DFT results

Compound	Symmetry	Functional	Volume [Å3/atom]
YAuO2	R-3m	GGA-PBEsol	16.2